As₅In₆P (space group C222, No. 21) | r²SCAN (remark: doubtful: the gap is so narrow that the bands may be inverted) | directionally averaged hole effective mass (harmonic mean): 0.046 m0
ordered MoSSe₀.₅Te₀.₅ (space group P3m1, No. 156) | r²SCAN+rVV10 | directionally averaged hole effective mass (harmonic mean): 1.019 m0
Br₂Cl₂Rb₂Zn (space group I4/mmm, No. 139) | LDA | directionally averaged hole effective mass (harmonic mean): 1.610 m0 | isotropic shear modulus μ (Hill approximation): 7.96 GPa | Young's modulus (Voigt–Reuss–Hill average): 21.79 GPa | C11: 51.93 GPa | C12: 16.44 GPa
Mg4Zn3O7 (space group R-3m), at 8 GPa | LDA | directionally averaged hole effective mass (harmonic mean): 1.154 m0
BIn₃P₄ (space group Amm2, No. 38) | r²SCAN | directionally averaged hole effective mass (harmonic mean): 0.137 m0
HI₂Y (space group P6₃/mmc, No. 194) | r²SCAN+D3(BJ) | directionally averaged hole effective mass (harmonic mean): 1.339 m0
Al₃In₂N₇Sc₂ (space group I4/mmm, No. 139), (001) in-plane biaxial strain of +1.5% | r²SCAN | directionally averaged hole effective mass (harmonic mean): 0.612 m0 | energy relative to the unstrained structure: 4.976 meV atom⁻¹ | average in-plane stress (tensile positive): 5.065 GPa
Br₆Hg₃Se₂Sn (space group C2/m, No. 12) | LDA | directionally averaged hole effective mass (harmonic mean): 0.944 m0
HfSSe₅Zr₂ (space group P3m1, No. 156) | LDA | directionally averaged hole effective mass (harmonic mean): 0.244 m0
AlAsGa₂Se₃ (space group Cm, No. 8) | SCAN+rVV10 | directionally averaged hole effective mass (harmonic mean): 0.716 m0
AgS₂Sc (space group P3m1, No. 156) | MS-PBEl (remark: doubtful) | directionally averaged hole effective mass (harmonic mean): 0.758 m0
Br (space group I-43m) | mBEEF | directionally averaged hole effective mass (harmonic mean): 2.346 m0
AsCl₂F (space group Cm, No. 8) | PBEsol+D3(BJ) | directionally averaged hole effective mass (harmonic mean): 1.504 m0
C16H11BrO (space group P21/c), at 1.5 GPa | rVV10 | directionally averaged hole effective mass (harmonic mean): 3.100 m0
ordered BaCl₁.₅Br₀.₅ (space group P3̄m1, No. 164) | GLLB-SC | directionally averaged hole effective mass (harmonic mean): 1.244 m0
CuPt-ordered GaP₀.₅As₀.₅, pressurized to 2 GPa | GGA-PBEsol | directionally averaged hole effective mass (harmonic mean): 0.153 m0
Li6PO5I (space group F-43m) | LDA | directionally averaged hole effective mass (harmonic mean): 2.538 m0 | isotropic shear modulus μ (Hill approximation): 40.00 GPa | Young's modulus (Voigt–Reuss–Hill average): 100.3 GPa | C11: 117.0 GPa | C12: 43.52 GPa
O₃SZn₄ (space group I4̄2m, No. 121) | TASK | directionally averaged hole effective mass (harmonic mean): 0.751 m0
C₁₀H₁₀Cl₂ZnN₆O₂ (space group P1̄, No. 2), same cell size and shape as C₁₀H₁₀Cl₂HgN₆O₂ | LDA | directionally averaged hole effective mass (harmonic mean): 3.823 m0
ilmenite-type GeO₃Zn, sheared by +2.25% between the [0001] and [11̄00] axes | LDA (remark: doubtful) | directionally averaged hole effective mass (harmonic mean): 2.396 m0
NiPt₂Si₃Zr₃ (space group Imm2, No. 44) | r²SCAN (remark: doubtful) | directionally averaged hole effective mass (harmonic mean): 0.785 m0
Tl2MnF6 (space group P-3m1) | r²SCAN | directionally averaged hole effective mass (harmonic mean): 1.768 m0 | isotropic shear modulus μ (Hill approximation): 10.52 GPa | Young's modulus (Voigt–Reuss–Hill average): 28.52 GPa | C11: 55.22 GPa | C12: 33.10 GPa | C13: 22.36 GPa
C₁₄H₁₀Br₂ (space group P2₁/c, No. 14), pressurized to 1 GPa | r²SCAN+D3(BJ) | directionally averaged hole effective mass (harmonic mean): 4.841 m0
AgFRaS (space group P4/nmm, No. 129), under uniaxial strain of +3% in the [001] direction | TASK | directionally averaged hole effective mass (harmonic mean): 1.046 m0